Computed values

* KBa2P5O15 (Pc): r2SCAN meta-GGA rate of change of the band gap with pressure 71.1 meV/GPa, calculated bandgap volume deformation potential α_V -2.97 eV, calculated slope of the minimum direct gap vs. ln(V/V_0) -3.25 eV, K 41.8 GPa
* SrCaPd2 (P4/mmm): r2SCAN meta-GGA first-neighbor distance r(Ca–Pd) 3.12 Å, first-neighbor distance r(Sr–Pd) 3.12 Å
* YNbCo2Sb2 (Pmn2_1): r2SCAN meta-GGA shear modulus μ 73.3 GPa, E 184 GPa, Poisson ratio 0.25, density 7.89 g/cc, K 123 GPa, universal anisotropy index A^U 0.33
* MgPu2I6 (C2/m): r2SCAN+rVV10 site-resolved magnetic moment (Pu) 5.39 Bohr magnetons
* BaRhAsF (P4/nmm): r2SCAN meta-GGA μ_0M_s 0.055 T, spin polarisation P(E_F) 27 %
* VPtGa (Cmmm): r2SCAN meta-GGA reflectance at a wavelength of 450 nm 50 %, reflectance at a wavelength of 550 nm 51 %, reflectance at a wavelength of 633 nm 49 %, reflectance at a wavelength of 650 nm 49 %
* Y2Sc (R3m): r2SCAN meta-GGA worst-axis ρ_0λ 66.0 ×10⁻¹⁶ Ω m², spin polarization of the current -9 %
* Ca3Ir2Zn9 (Immm): r2SCAN meta-GGA cell volume per atom 17.8 Å^3/atom
* KTlUBr6 (P-31c): r2SCAN+U μ_0M_s 0.064 T
* FeRh5Pd2 (I4/mmm): r2SCAN meta-GGA plasma energy 5.17 eV, square root of the mean-square Fermi velocity 3.70 ×10⁵ m/s, electrical resistivity times electron MFP 7.68 ×10⁻¹⁶ Ω m², lowest Drude plasma frequency 4.16 eV, largest intraband plasma frequency 5.60 eV, resistivity scaling figure of merit ρλ for the best axis 6.71 ×10⁻¹⁶ Ω m²
* LaMg9Pd3 (C2/m): r2SCAN meta-GGA ε_2 at 3 eV excluding the intraband (Drude) term 7.5, ε_2 at 5 eV excluding the intraband (Drude) term 3.5
* Ba2Zn4InSn3 (P-4m2): r2SCAN meta-GGA worst-axis ρ_0λ 90.2 ×10⁻¹⁶ Ω m²